Calculated properties

DFT-r2SCAN run on Nb₄Ra₅O₁₅ (P3̄m1) finished: r2SCAN phonon thermal conductivity in the a direction at room temperature from Boltzmann transport theory = 1.63 W/m·K, BTE-calculated b-direction phonon thermal conductivity κ_ph at room temperature in r2SCAN = 1.63 W/m·K, c-axis lattice thermal conductivity at room temperature from the Boltzmann transport equation with r2SCAN = 1.17 W/m·K, cutoff MFP giving half of the total lattice thermal conductivity at room temperature by the BTE with the r2SCAN meta-GGA = 8.5 nm, direction-averaged phonon thermal conductivity of the isotopically pure crystal at room temperature from the Boltzmann transport equation with r2SCAN = 1.48 W/m·K, four-phonon scattering rate of heat-carrying phonons normalized to their total rate at room temperature (Boltzmann equation, r2SCAN functional) = 18.2 %
DFT-r2SCAN run on BaAs₂O₆ (C2/c) finished: highest principal lattice thermal conductivity (LTC) at room temperature from an r2SCAN phonon BTE calculation = 6.06 W/m·K
r2SCAN+U run on FeMnO₃ (Ibca) finished: thermal-conductivity-weighted median phonon mean free path Λ_50 at room temperature (Boltzmann transport, r2SCAN with Hubbard U) = 81.7 nm, relative weight of four-phonon processes in the scattering of heat-conducting phonons at room temperature (r2SCAN+U Boltzmann transport) = 3.5 %
r2SCAN, for the best-conducting or the mean polarisation run on NaB₆ (Pm3̄m) finished: lowest plasmon excitation energy (polarization-averaged or polarized along the best-conducting direction) = 2.26 eV
DFT-r2SCAN run on Ni₇Co (Fm3̄m) finished: modulus of rigidity (G) = 109 GPa, elastic modulus (E) = 280 GPa
a photodiode's simulation (drift-diffusion, with HSE06's gap and AMSET on r2SCAN's bands) run on Ga₂BaI₆ (R3), wavelength: 400, thickness: 2000, diameter: 80, bias: 5, gap: HSE06, bands: semilocal finished: quantum efficiency at a wavelength of 400 nm = 0.00 %, bandwidth-efficiency product = 0.00 GHz
Boltzmann equation in r2SCAN run on BiErSr₂O₆ (P2₁/c) finished: coherence fraction κ_C/(κ_P + κ_C) at room temperature from r2SCAN BTE calculations = 11.00 %, max-to-min anisotropy ratio of the phonon thermal conductivity at room temperature from r²SCAN BTE calculations = 1.13, lowest directional κ_L at room temperature (r2SCAN, phonon BTE) = 3.64 W/m·K, average phonon linewidth-to-frequency ratio at room temperature from the Boltzmann transport equation with r2SCAN = 2.80 %, orientationally averaged κ_lat at room temperature from r2SCAN = 3.88 W/m·K
DFT-r2SCAN run on Mg₂₃Ba₆ (Fm3̄m) finished: modulus of rigidity (G) = 17 GPa, elastic modulus (E) = 43 GPa